Compound, Case, Theory, Remark, Bulk modulus (Voigt–Reuss–Hill average) [GPa], Polycrystalline shear modulus in the Hill approximation [GPa]
ZrO2 in the polar orthorhombic Pca2_1 structure with Al replacing 6.25% of the cations and O vacancies on 1.56% (compensating) and 1.56% (uncompensated) of the O sites, "0 GPa, Zr30Al2O62 quasirandom supercell, single configuration", r²SCAN, "not checked against measurements; uncertain, as one strain is very soft", 188, 84
"polar orthorhombic (Pca21) HfO2 with Ce on 6.25% of the cation sites, with the dopants filling adjacent cation planes in turn, normal to the polar phase's c axis", "stress-free, Hf30Ce2O64 cell", PBEsol, not checked against measurements, 217, 108